First-principles data

a-InGaZnO4 at a low density of 5.53 g/cm³, Ga atom (bonded to 4 O; 2.42 Å from the defect) at interstitial H (charge +1; as a hydroxyl; nearest metals Zn at 2.3 Å, Ga at 2.4 Å, Zn at 2.8 Å, Zn at 2.9 Å and Zn at 3.1 Å) by LAK on r²SCAN geometries (remark: such values missed their lab check; a learned potential made the glass) => NQCC C_Q for Ga-71 23.3 MHz